{"compound": "Cu2SnS2Te", "space_group": "#44", "method": "PBEsol0", "theoretical band gap [eV]": 1.6}
{"compound": "Mo2IrCo", "space_group": "#123", "method": "hybrid DFT (HSE06)", "remark": "doubtful: it includes the strain energy of another functional's geometry", "ΔHf [eV atom⁻¹]": 0.0}